First-principles data

Formula	Symmetry	System	Theory	Remark	Distance between Ta and its nearest neighbor Se in the +2 charge state [Å]	Ta displacement from the ideal lattice site, charge state +2 [Å]	Distance between Ta and its nearest neighbor Se in the 0 charge state [Å]	Ta displacement from the ideal lattice site, charge state 0 [Å]	Distance between Ta and its nearest neighbor Se in the -2 charge state [Å]	Ta displacement from the ideal lattice site, charge state -2 [Å]
As2Se3	C2/m	Ta on As's site, on the 4i site with 6 Se neighbours at a mean 2.68 Å	r²SCAN+rVV10	this charge state isn't settled	2.46	0.04	2.43	0.19	2.58	0.60